bare Ru(0001), C atom (bonded to 2 H, C and Ru) of intact adsorbed RuCpEt(CO)2, coverage 0.99 per nm²; r2SCAN ΔSCF on r2SCAN+rVV10 geometries (remark: its lab check passed, but had no case like this; at best metastable, as a reacted form is lower); C 1s core-level binding energy relative to E_F (calibrated against one experimental peak): 283.44 eV
α-cristobalite SiO2(101) with 4.9 single silanols per nm², C atom (bonded to 3 H and C; 2.3 Å above the adsorbate-free surface's top heavy atom) of intact adsorbed GaEt3, coverage 0.61 per nm²; HSE06 ΔSCF on r2SCAN+rVV10 geometries (remark: its lab check passed, but had no case like this); C 1s binding energy (referenced to the vacuum level of the adsorbate-free surface, calibrated to one measured line): 290.01 eV
OH-terminated m-HfO2(-111) (terminal OH: 2.3 nm⁻², bridging OH: 2.3 nm⁻²), C atom (in C7H9Ru; bonded to H, 2 C and Ru; one of 4 alike) of the adsorbed product of the step O-H* + Ru(EtCp)(dmpd) → O-Ru(EtCp)* + Hdmpd (dmpd = 2,4-dimethylpentadienyl), at a coverage of 0.76/nm²; HSE06 ΔSCF on r2SCAN+rVV10 geometries (remark: its lab check passed, but had no case like this; the product may have lower forms); C 1s binding energy (referenced to the vacuum level of the adsorbate-free surface, calibrated to one measured line): 290.01 eV
clean Mo(110), C atom (bonded to 3 H and C; one of 3 alike) of intact adsorbed AlEt3, at a coverage of 0.89/nm²; r2SCAN ΔSCF on r2SCAN+rVV10 geometries (remark: its lab check passed, but had no case like this; at best metastable, as a reacted form is lower); C 1s core-level binding energy relative to E_F (calibrated against one experimental peak): 284.61 eV